HfCp(NMe2)3 adsorbed on bare cubic TaN(100), distorted, associative (non-dissociative) adsorption at 0.65 nm⁻²; r2SCAN+rVV10 (remark: the thin slab distorts; the surface is metastable, as it has a lower form; a bond of the surface opens); deformation energy of the surface: 2.61 eV; deformation energy of the adsorbate: 3.85 eV; interaction energy of the deformed adsorbate and surface: -10.19 eV; nonlocal dispersion term of the adsorption energy: -1.36 eV
SiO2 on Si0.75Ge0.25(001) strained to Si, O atom (bonded to 1 H at 1.00 Å and 2 Si at 1.82 to 1.83 Å; bonded to the added H; at the interface) at interstitial H (charge +1; 1.0 Å into the amorphous SiO2 from the interface) in a stack; HSE06 hybrid DFT (remark: one small model of the interface; the alloy is an ordered stand-in); intrinsic-atomic-orbital (IAO) charge of O (ground state): -0.74 e